Calculated properties

We ran optB88-vdW on the (110) surface of AgAu3Sn [C2/c] (9.1 Å film) and found that its average DOS within approximately ±0.2 eV of the Fermi level is 0.260 states/eV per atom.

When cubic ReO3 [Pm-3m] is calculated with SCAN+rVV10, the average DOS within approximately ±0.4 eV of the Fermi level is 0.230 states/eV per atom.

We ran MACE-MPA-0 (machine-learned potential) on Cs4TeSSe4 [Cm] and found that its polycrystalline shear modulus in the Voigt-Reuss-Hill approximation is 5.82 GPa, its Young's modulus E in the Hill approximation is 14.98 GPa, its highest Γ-point phonon frequency of the simulation cell is 334.0 cm^-1, its ν (Hill average) is 0.287, its polycrystalline longitudinal sound velocity is 2.210 km/s and its transverse sound velocity v_t of the polycrystalline aggregate is 1.208 km/s.

We ran r2SCAN+D3(BJ) on NbTe3 [Cmcm] and found that its average DOS within approximately ±0.2 eV of the Fermi level is 0.410 states/eV per atom.

When the (110) CrMnAl2 surface [P4mm] (4.1-Å-thick slab) is calculated with vdW-DF2 (remark: doubtful: it includes the strain energy of another functional's geometry), the E_surf is 1.59 J/m2.

We ran LAK on the (110) MgHN surface [Ama2] (7.0-Å-thick slab) and found that its conduction band minimum below the vacuum level is 2.38 eV.

We ran LDA on the (010) BaSnS3 surface [Pnma] (3.9-Å-thick slab) (remark: doubtful: it includes the strain energy of another functional's geometry) and found that its E_surf is 0.46 J/m2.

When Cl substituting for F (3-fold site) in BaZrF6 [Cmme] (1 in 24) is calculated with GGA-PBEsol, the lattice parameter a is 7.596 Å, the unit cell dimension b is 11.61 Å, the unit-cell parameter c is 5.386 Å, the average distance from the dopant atom to the nearest neighboring atom is 2.511 Å and the lattice volume change on a per-atom basis is 0.165 %.

We ran r2SCAN+D3(BJ) on InGaS2 [C2/m] (remark: doubtful) and found that its ν (Hill average) is 0.273.

We ran GGA-PBEsol on As substituting for Sb in Ba2Au4Ga3Sb [P-4m2] (1 in 4) and found that its ΔE_sub is 0.11 eV.

We ran HSE on Ir_Si in TaSi2 [P3212] (1 of 18 replaced) and found that its average DOS within approximately ±0.4 eV of the Fermi level is 0.275 states/eV per atom.

When the (10-10) InBiSe2 surface [R-3m] (11.0-Å-thick slab) is calculated with HSE, the conduction band minimum below the vacuum level is 3.93 eV.

When the (110) ScZr4N5 surface [I4/m] (5.1-Å-thick slab) is calculated with GGA-PBEsol, the E_surf is 2.42 J/m2.

We ran HSE on a neutral Ir-on-Ag antisite in Sc4Ir3Ag [R-3m] (32-atom cell) and found that its average DOS within approximately ±0.4 eV of the Fermi level is 0.362 states/eV per atom.

When the (11-20) Mn2Fe5Co surface [P-6m2] (3.7-Å-thick slab) is calculated with HSE, the calculated band gap is 0.00 eV.

When the (11-20) Cs2AgAuTe2 surface [P-6m2] (4.7-Å-thick slab) is calculated with HSE12, the conduction band minimum below the vacuum level is 1.53 eV.